Computed values

Crystal & Symmetry & Case & Theory & Remark & Lattice thermal conductivity in its best direction at 300 K by the Boltzmann equation in r2SCAN+U [W/(m K)] & Mean lattice thermal conductivity with one isotope of each element at 300 K by the Boltzmann equation in r2SCAN+U [W/(m K)] & Lattice thermal conductivity along a at 300 K by the Boltzmann equation in r2SCAN+U [W/(m K)] & Lattice thermal conductivity along b at 300 K by the Boltzmann equation in r2SCAN+U [W/(m K)] & Lattice thermal conductivity along c at 300 K by the Boltzmann equation in r2SCAN+U [W/(m K)] \\
\hline
LaMoO3 & Pnma & temperature: 300 & r²SCAN+U & without scattering by spins & 5.38 & 5.24 & 5.25 & 4.93 & 5.38 \\